DFT results

Crystal & Symmetry & System & Functional & Remark & Result \\
\hline
AsTe & Fm$\bar{3}$m & - & r2SCAN+rVV10 & - & formation energy 0.1 eV/atom \\
tantalum vanadium carbide (TaV$_3$C) & Pnma & beryllium in an interstitial position & r2SCAN & - & volume that one added Be atom takes up 11.0 Å³; change of the cell's net moment with one Be atom added 0.00 μB \\
Mo3Al2C & P4132 & - & LDA & - & density 7.54 g/cm³; energy above competing phases 59 meV/atom; states at Fermi level 0.63 per eV per atom \\
(231)-oriented intermetallic NiIr$_4$ surface & I4/m & - & r2SCAN & - & surface energy 2.7 J/m2 \\
intermetallic DyMg$_2$In$_3$ & Cmmm & - & r2SCAN & - & shear modulus 37 GPa; Young's modulus 91 GPa \\
TiZn8Si7Sb16 & I-4 & - & HSEsol & - & density 5.21 g/cm³; energy above competing phases 115 meV/atom \\
Cu$_2$AlBS$_4$ & I$\bar{4}$ & - & HSE06 & - & formation energy -0.7 eV/atom \\
Sb10Se3 & R-3m & - & r2SCAN+rVV10 & - & volume 29 Å³/atom \\
C2N2 & Pa-3 & - & HSE06 & - & computed least direct gap 6.43 eV \\
barium strontium lead oxide (BaSrPb$_2$O$_6$) & Pmc2$_1$ & - & r2SCAN & - & volume 15 Å³/atom \\
Ca$_3$GeN$_3$ & R$\bar{3}$ & - & r2SCANh & - & computed band gap 1.3 eV \\
CuPdO2 & Pmmm & - & r2SCAN & - & largest atomic moment 0.51 μB; magnetisation 0.00 T; size of the spin polarisation at Fermi level 0.00 %; lead of parallel spins over the best other order -32 meV per magnetic atom \\
scandium nickel phosphide (ScNi$_4$P$_2$) & P4$_2$/mnm & - & LDA & - & density 7.03 g/cm³; states at Fermi level 0.65 per eV per atom \\
(121)-oriented perovskite HoVO$_3$ surface & - & - & r2SCAN+U & with the H2O split & adsorption energy of H2O on a metal or metalloid ion -1.83 eV; adsorption energy of CO on a metal or metalloid ion less that of H2O 0.97 eV \\
Y$_2$Te$_2$S & Fddd & - & HSE06 & - & computed band gap 1.4 eV \\
neodymium manganese silicide (NdMn$_2$Si$_2$) & I4/mmm & - & r2SCAN & - & density 5.80 g/cm³; energy above competing phases -82 meV/atom; states at Fermi level 0.63 per eV per atom \\